At the ωB97M-V/C-PCM//B3LYP-D4 level, the GeH₂(OH)-GeH₃ germanium cluster model with its Ge-Ge bond oxidized by peroxyacetic acid and HF in aqueous solution (3 further explicit waters, etchant at 1 mol/L, its parts already together, multistep oxidation) (remark: this method missed its lab check; probably too high, as this functional overestimates saddles with a long O-O bond) shows a free energy of the second transition state (formation of the Ge-O bond, cleavage of the Ge-Ge and O-O bonds and 2 hydrogen transfers) with respect to the isolated reactants at 25 °C of 109.6 kJ/mol.
At the DFT-LDA level, In-doped polar orthorhombic ZrO₂ (Pca2₁) with In on 6.25% of cation sites and charge-compensating vacancies on 1.56% of O sites (clamped to the polar phase's (001) plane at -2% biaxial strain, in its own lowest orientation, one quasi-random Zr30In2O63 cell) (remark: not checked against measurements) shows a calculated electronic band gap (counting any defect levels) of 3.41 eV.
According to GGA-PBEsol, a free-standing 1.21 nm thick (100) film of Ni (Fm-3m) (7 atomic layers) (remark: this method missed its lab check on elements' work functions) has a work function Φ of 5.06 eV.
According to r²SCAN, an O atom (bonded to 2 Hf at 2.01 to 2.04 Å and 1 Ti at 2.14 Å; 3.0 Å from the defect's centre; 2.1 Å into the monoclinic HfO2(010) from the electrode's outer plane) at Al on Hf's site (3.3 Å into the monoclinic HfO2(010) from the electrode's outer plane) in a stack of MIM structure with a monoclinic HfO₂(010) dielectric and TiN(001) electrodes (remark: one small model of the interface; the stack has a lower, rebuilt form) has a q_Bader(O) in the ground state of -1.33 e and a change in the atom's electron count on creating its core hole, for bands within about 1 eV of the Fermi level of -0.01.
At the transition-state theory on RPBE with r2SCAN+rVV10's prefactor level, a single Nb adatom on Cu(110) (remark: the same calculation in r2SCAN+rVV10 missed its lab check on barriers; the adatom is metastable, as it's lower once it enters or rearranges the surface; functionals disagree on its spin) shows a site-to-site jump frequency per path along the second-easiest direction at 25 °C of 4.8e-16 s⁻¹, a site-to-site jump frequency per path along the second-easiest direction at 100 °C of 1.9e-10 s⁻¹, a site-to-site jump frequency per path along the second-easiest direction at 250 °C of 0.00047 s⁻¹ and a site-to-site jump frequency per path along the second-easiest direction at 400 °C of 1.7 s⁻¹.
At the r²SCAN level, a Zn atom (bonded to 3 O and 1 H; to 3 O without the defect; 1.66 Å from the defect) at an O vacancy with one H 3.0 Å away (charge -1; as H on metal; the missing O was bonded to 1 In and 3 Zn; the metals nearest to the vacant site are Zn at 1.4 Å, Zn at 1.5 Å, In at 2.1 Å, Zn at 2.5 Å and Zn at 3.2 Å) in amorphous In-Zn oxide (In:Zn = 1:3) (remark: such values missed their lab check; a learned potential made the glass; it may ionize in a larger cell; metals trap two of the electrons, and in HSE06 such forms are almost never as stable as charge +1) shows a ⁶⁷Zn quadrupole coupling C_Q (eQV_zz/h) of 44.8 MHz and an EFG asymmetry parameter η of 0.08.
According to PBE0-D3(BJ)//ωB97X-D3(BJ), the gas-phase ligand exchange SnCl2 + Si(CH3)3(N(CH3)2) → Sn(N(CH3)2)Cl + SiCl(CH3)3 (remark: not checked against measurements) has a singlet TS enthalpy relative to isolated reactants (T = 298 K) of 49.2 kJ/mol.
According to HSE, I on Sb's site in zinc-blende GaSb (F-43m) has a closest iodine–gallium distance, charge state +2 of 2.89 Å, an off-center displacement of I (charge state +2) of 0.06 Å, a closest iodine–gallium distance, charge state 0 of 2.74 Å and an off-center displacement of I (charge state 0) of 1.01 Å.
At the LAK on r2SCAN geometries level, a Ga atom (bonded to 4 O; 3.25 Å from the defect) at interstitial H (charge +1; as a hydroxyl; nearest metals Ga at 2.4 Å, Zn at 2.5 Å, Ga at 3.1 Å, Ga at 3.2 Å and Ga at 3.3 Å) in amorphous InGaZnO_x (In/Ga/Zn molar ratio 1/4/1) (remark: such values missed their lab check; a learned potential made the glass; includes a lasting rearrangement of the glass; the sign means little, as η is near 1) shows a nuclear quadrupole coupling constant C_Q of ⁷¹Ga of -10.6 MHz.
At the r2SCAN+rVV10 level, layered hexagonal (held flat) Al0.75Sc0.25N with Si on 6.25% of the cation sites and compensating vacancies on 2.08% of the cation sites (clamped to the wurtzite phase's (0001) plane at 0% biaxial strain, one quasi-random Al32Sc12Si3N48 cell) (remark: not checked against measurements) shows an a lattice parameter of 3.212 Å and a c-axis lattice parameter of 4.497 Å.
At the r2SCAN+rVV10 level, the (011) surface of orthorhombic HfO₂ in space group Pbcn (No. 60) (with water at a chemical potential of -1.5 eV from a free molecule's energy at 0 K, lowest termination found) (remark: this method missed its lab check) shows a surface energy of 1.76 J m-2.
At the HSE06 + one-dimensional multiphonon theory level, Mo on Ti's site in tetragonal SrTiO3 (I4/mcm) (net spin 1 μB at charge +1 and 2 μB at charge 0) (remark: the carrier changes its orbital on the way; depends on the cell's size; may include a distortion of the host itself; from an extrapolated curve; other routes probably dominate; such values missed their lab check badly, and real capture can be far faster) shows a hole capture cross-section σp at 300 K via direct multiphonon emission, defect charge q = 0 before capture of 2.8e-22 cm², a hole capture cross-section σp at 150 K via direct multiphonon emission, defect charge q = 0 before capture of 7.5e-23 cm², a hole capture cross-section σp at 450 K via direct multiphonon emission, defect charge q = 0 before capture of 1.8e-21 cm², a direct multiphonon rate coefficient for hole capture at T = 300 K into the defect with initial charge q = 0 of 1.8e-15 cm³/s and an activation energy of the hole capture cross section near 300 K for charge state 0 of 0.09 eV.
At the PBEsol on HSE06 geometries level, Pt on Si's site next to Sn on Si's site in diamond cubic Si (Fd-3m) (charge +1, spin 1/2, about Cs symmetry, nucleus: Sn with 3 Si at 2.55 to 2.56 Å and 1 Pt at 2.59 Å, part of the defect, 3.92 Å from the atom with the most spin) (remark: the isotropic part lacks core polarization) shows a ¹¹⁹Sn isotropic hyperfine parameter of 54.4 MHz and a ¹¹⁹Sn dipolar hyperfine coupling T (A∥ = a_iso + 2T) of -8.62 MHz.
At the r2SCAN on HSE06 geometries level, the S_C–S_C center in 4H-SiC (4H polytype, charge +1, spin 1/2, on the hexagonal site of C and the quasi-cubic site of C, about Cs symmetry, nucleus: C with 4 Si at 1.84 to 1.89 Å, 1.84 Å from the atom with the most spin) (remark: in a test radical the isotropic part was over 25% off the all-electron value) shows a carbon-13 contact hyperfine coupling of 43.2 MHz and a ¹³C anisotropic hyperfine parameter b (A∥ = a + 2b) of 1.40 MHz.
At the transition-state theory with Eckart tunneling on PBE0-D3(BJ)//ωB97X-D3(BJ) level, the gas-phase ligand exchange NbCp(CO)4 + AlCl3 → NbCl(CO)4 + AlCpCl2 (remark: not checked against measurements; in ωB97M-V at 300 °C it's limited by the products' separation, so only an upper bound; one step's saddle wasn't found in DFT) shows a log10 k at 100 °C (high-pressure limit, k in cm³ molecule⁻¹ s⁻¹) of -29.2, a log10 k at 200 °C (high-pressure limit, k in cm³ molecule⁻¹ s⁻¹) of -24.8, a log10 k at 300 °C (high-pressure limit, k in cm³ molecule⁻¹ s⁻¹) of -22.0 and a log10 k at 400 °C (high-pressure limit, k in cm³ molecule⁻¹ s⁻¹) of -20.1.
At the level of a mean-field microkinetic model on optB88-vdW//rev-vdW-DF2 (worse than guessing on published processes), thermal ALD of Ir on Ir(100) from Ir(cod)Cp, then O3, then H2 (doses: 10 Pa for 2 s then 100 Pa for 10 s then 100 Pa for 10 s, with 5 s purges, cod: 1,5-cyclooctadiene) (remark: this model missed its lab check; the model has no sink for the precursor's carbon, so any that stays limits growth) shows a T_min of the ALD window (scan range 50–400 °C) of 225 °C.
According to HSE, interstitial H near the interface of Al2O3 on Ge(001) (1.8 Å into the amorphous Al2O3 from interface 1, the upper (001) face of Ge against Al2O3, bonded to 1 O at charge +1, bonded to 1 O at charge -1) (remark: one site in one model; shallow levels aren't counted; the H stays a proton, with its electrons on the stack's own atoms) has a stable charge state at the Ge VBM of 1 e and a defect charge state with the Fermi level at the Ge conduction band edge of -1 e.
At the PBEsol (partly with r2SCAN force constants) + T-matrix and Boltzmann transport level, Cu_Sn in rutile SnO₂ (charge -1, 2 unpaired electrons, no free-carrier scattering, 1e20 defects/cm³) (remark: the same calculation in r2SCAN missed its lab check on dopants that give free carriers; the defect's scattering is probably a little low; leaves out scattering by the defect's spin or reorientation) shows an average phonon-defect relaxation rate 1/τ at 1.5 THz, force-constant change only of 0.47 ns⁻¹, an average phonon-defect relaxation rate 1/τ at 2 THz, force-constant change only of 1.7 ns⁻¹, an average phonon-defect relaxation rate 1/τ at 3 THz, force-constant change only of 34 ns⁻¹, an average phonon-defect relaxation rate 1/τ at 4 THz, force-constant change only of 53 ns⁻¹, an average phonon-defect relaxation rate 1/τ at 6 THz, force-constant change only of 66 ns⁻¹ and an average phonon-defect relaxation rate 1/τ at 8 THz, force-constant change only of 64 ns⁻¹.
According to r2SCAN on HSE06 geometries, the Al_Si–P_Si center in zircon-type ZrSiO₄ (charge +1, spin 1/2, about Cs symmetry, nucleus: Zr with 8 O at 2.12 to 2.34 Å, 2.34 Å from the atom with the most spin) has a quadrupole interaction constant eQV_zz/h for zirconium-91 of -17.3 MHz and a Voronoi atomic spin population ρ of -0.011 electrons.
According to ωB97M-V/SMD//B3LYP-D4, the aqueous cleavage of the Si-H bond of SiH-H on an edge of a ten-atom cage cut from silicon and capped with H, as on a (100) face (a cluster model of silicon) by HF2⁻ with NH4⁺ (3 further explicit waters, etchant at 1 mol/L, its parts already together, associative path) (remark: this method missed its lab check; the change with temperature is unreliable) has a ΔG‡(80 °C, largest rise from reactants or any earlier minimum) of 94.4 kJ/mol and a log₁₀(k_TST/s⁻¹) per bond (80 °C, [preassociated etchant] = 1 M) of -1.1.
According to r²SCAN, molybdenum diffusion along the (101̄3)[12̄10] symmetric tilt grain boundary in hexagonal close-packed ruthenium (remark: this method missed its lab check) has a substitutional molybdenum energy relative to the most stable molybdenum state there of 0.00 eV and an energy of the Mo–vacancy complex on Ru sites above the most stable Mo configuration there of 2.00 eV.
At the optB88-vdW//rev-vdW-DF2 level, the reaction Al(CH3O)* → Al* + CH3O* on Al-terminated Al3Ta(110) (remark: the same calculation in rev-vdW-DF2 missed its lab check) shows an activation energy (Ea) relative to the adsorbed reactant state of 0.26 eV.
At the DD-PBE0 on HSE06 geometries level, Be on Ga's site next to Li on Ga's site in β-Ga2O3 (C2/m) (charge -2, spin 1/2, on the Ga site with 4 O at a mean 1.84 Å and the Ga site with 6 O at a mean 2.00 Å, about C1 symmetry, nucleus: Li with 6 O at 1.97 to 2.29 Å, part of the defect, 2.26 Å from the atom with the most spin) shows a ⁷Li Fermi contact coupling A_iso of -1.21 MHz, a ⁷Li dipolar hyperfine coupling T (A∥ = a_iso + 2T) of 1.98 MHz, a CQ(⁷Li) of -0.10 MHz and a Voronoi atomic spin population ρ of -0.003 electrons.
According to DD-PBE0, oxygen vacancy in amorphous In–Ga–Zn–O (In:Ga:Zn = 5:1:3) (remark: a learned potential made the glass; leaves out levels buried in the valence band; some of its traps are shallow in r2SCAN, and may ionise in a larger cell) has a std. dev. over sites of the occupied defect KS level, charge 0 of 0.32 eV.